Formula; System; Functional; Remark; Result
otherwise H-saturated Si(001)(2×1) containing rebonded SB steps; reaction BH3(g) → BH2* + H* (dissociative adsorption) at two neighbouring rebonded atoms at a step's foot (bare Ge and bare Ge), surface supercell of 4.73 nm²; HSE06-D3(BJ)//r2SCAN+rVV10; "r2SCAN+rVV10 missed its lab check on barriers; a higher saddle may lie on the way; the saddle covers only a later part of the step"; "ΔE‡ (from the start of the path) 0.01 eV; TS energy vs. separated reactants -1.42 eV; barrier for the reverse reaction 0.52 eV"
thermal ALD of Mo on Mo(110) from Mo(PhEt)2, then O3, then H2; doses: 10 Pa for 2 s then 100 Pa for 10 s then 100 Pa for 10 s, with 5 s purges, PhEt: ethylbenzene; a mean-field microkinetic model on RPBE//rev-vdW-DF2 (worse than guessing on published processes); "this model missed its lab check; the model has no sink for the precursor's carbon, so any that stays limits growth; saturation is unsure, as dense layers rebuild the surface; no growth of Mo, with solid Mo4O11 favoured; that may be false, as this functional puts deposition too far uphill"; "net Mo GPC at 100 °C 0.00 atoms/nm²; net Mo GPC at 200 °C 0.00 atoms/nm²; net Mo GPC at 300 °C 0.00 atoms/nm²"
SiCl2I2 on the Si-terminated (110) surface of Mo3Si; -; rev-vdW-DF2; -; "adsorption zero-point energy difference, adsorbed minus free state 0 eV; Bader net charge Q_ads -0.71 e; ΔΦ_ads at an area of 1.35 nm² per adsorbate 0.28 eV; harmonic ν_max of the adsorbate 503 cm^-1"
α-cristobalite SiO2(101) slab with single (Q3) silanols at a coverage of 4.9 nm⁻²; "O atom (in C3H9O3Si; bonded to C and O; accepting an H bond from O) of the adsorbed product of the step O-SiMe3* + O3 → O-SiMe2(CH2-OOOH)* (earlier: SiMe3(NMe2) binds at O-H and loses NMe2 as HNMe2), surface coverage 0.61 nm⁻²"; HSE06 ΔSCF on r2SCAN+rVV10 geometries; "not checked against measurements; the product may have lower forms"; chemical shift ΔE_b of the oxygen 1s binding energy relative to oxygen bonded to oxygen in O3 vapour -2.09 eV
dissociation of adsorbed cyclo[CH2CH2CH2CH2CH] into cyclo[CH2CH2CH2CHCH]* and H* on Al/Ir-terminated IrAl(110); -; RPBE//rev-vdW-DF2; -; activation energy from the adsorbed reactant 0.67 eV
Nb2O5 in the amorphous state; one He atom; rev-vdW-DF2 on r2SCAN+rVV10 geometries; "not checked against measurements; a learned potential made the glass"; solution energy E_sol at the lowest-energy site (gas-phase reference, negative = bound, median over 5 simulation cells) -0.03 eV
near-interfacial nitrogen vacancy in the Si4O5N2/Si(001) system; a-Si4O5N2, 1.0 Å from interface 2, 3-Si-bonded site, E_F at Si VBM, chemical potential from the N2 molecule; DFT-HSE06; "one site in one model; the defect moves or rebonds away from this site; not checked against measurements"; "formation energy of the defect with charge q = +1 2.85 eV; formation energy of the defect with charge q = 0 3.33 eV; formation energy of the defect with charge q = -1 4.58 eV"
amorphous Al2O3 with 7.2 OH per nm²; "isopropoxodimethylaluminium adsorbed on a full inhibitor layer of acetylacetone (enol) (bound by Hacac + OH* → C5H7O2* + H2O; 3.6 per nm²), less one molecule per cell,, 1.11 nm² cell"; transition-state theory on rev-vdW-DF2//r2SCAN+rVV10; "not checked against measurements; a better pose may have been missed; one patch of a glass that a learned potential made; the slab has a lower form; with estimated vibrations"; "molecular desorption activation energy from the local Arrhenius slope at 250 °C 0.94 eV; log10 of the first-order rate constant for molecular desorption in s⁻¹ at 150 °C 9.4; log10 of the first-order rate constant for molecular desorption in s⁻¹ at 250 °C 11.6; log10 of the first-order rate constant for molecular desorption in s⁻¹ at 350 °C 13.0"
isolated neutral V–Ir diatomic system; lowest-energy electronic solution found, head-on encounter, energy as E_CM; scalar-relativistic ωB97M-V; "not checked against measurements; lacks spin-orbit coupling, which matters here"; "turning-point distance for a collision energy of 1 eV 1.611 angstrom; turning-point distance for a collision energy of 3 eV 1.552 angstrom; turning-point distance for a collision energy of 10 eV 1.430 angstrom; turning-point distance for a collision energy of 30 eV 1.270 angstrom; turning-point distance for a collision energy of 100 eV 1.055 angstrom"
gas-phase reaction WF6 + cyclo[CH2SiH2CH2SiH2] → W(CH2SiH2CH2SiH2F)F5; "second reactant: a molecular model of a carbosilane ring of two Si; surface modeled: a low-k organosilicate"; ωB97X-D3(BJ); -; "entropy change from separated reactants to the transition state on the singlet potential energy surface at 298 K and 1 bar -173.1 J/(mol K); ΔZPE‡ (singlet, relative to separated reactants) 8.8 kJ/mol"
non-crystalline In-Ga oxide of metal composition In:Ga = 1:1; "O atom (neighbours Ga at 1.87 Å (which has 4 O), In at 2.04 Å (4 O), In at 2.20 Å (4 O); 2.53 Å from the defect) at an O vacancy (charge 0; the missing O was bonded to 3 In; nearest metals In at 1.8 Å, In at 2.0 Å, In at 2.0 Å, Ga at 3.2 Å and In at 3.6 Å), 1 eV line broadening, absolute energy scale set by the measured peak of ZnO"; LAK with a full core hole on r2SCAN geometries; "such values missed their lab check; a learned potential made the glass"; "O K-edge absorption onset at a cross section of 0.25 Mb 531.13 eV; O K-edge XAS centroid (528–548 eV) 538.58 eV; O K-edge XANES peak energy (peak 1 of 3) 533.0 eV; absorption peak position E_peak at the O K edge (peak 2 of 3) 536.1 eV; position of the 3rd of 3 oxygen K-edge X-ray absorption peaks 542.3 eV"
amorphous InGaZnO4 of low density (4.75 g/cm³); O atom (bonded to 3 In and 1 Ga at 1.94 to 2.24 Å), defect-free, quenched sample 5; LAK on r2SCAN geometries; "such values missed their lab check; a learned potential made the glass; the sign means little, as η is near 1"; ¹⁷O NMR quadrupolar coupling parameter C_Q 2.20 MHz